DFT results

Compound; Symmetry; Case; Theory; Electron affinity χ [eV]
Hg1 S3 Se2 Zn4; Imm2, #44; (100) slab, 3.9 Å thick; LDA; 3.72
RbK5P2; P3m1; (11-20) surface, 11.3 Å film; PBEsol; 2.21
zinc hafnium oxide Zn2HfO4; Pbam, #55; (010) slab, 14.4 Å thick; TASK; 1.53
CaZnO2; P3121; (10-10) surface, 15.7 Å film; r2SCAN+D3(BJ); 2.06